Calculated properties

Q: What does vdW-DF-cx give for cubic CsLi$_{3}$Ta$_{4}$O$_{12}$ [Im$\bar{3}$]?
A: The formation energy is -2.9 eV per atom.

Q: What does r²SCAN give for monoclinic V$_{4}$Cd$_{5}$O$_{12}$ [C2/c]?
A: The formation energy is -2.0 eV per atom.

Q: What does WC give for rhombohedral Y$_{4}$Ti$_{3}$O$_{12}$ [R$\bar{3}$] (remark: doubtful: it includes the strain energy of another functional's geometry)?
A: The formation energy is -3.6 eV per atom.

Q: What does GGA-PBEsol give for monoclinic Li$_{2}$CuSbS$_{4}$ [Pc]?
A: The formation energy is -0.7 eV per atom.